First-principles data

Q: What does PBEsol give for a neutral V-on-Ti antisite in Hf3TiVN5 (space group R3m) (40-atom cell, from the pure elements) (remark: doubtful: the cells may differ in a second way, such as a distortion that only some of them made, so their differences needn't come from the stated change)?
A: The ΔEf is 1.4 eV.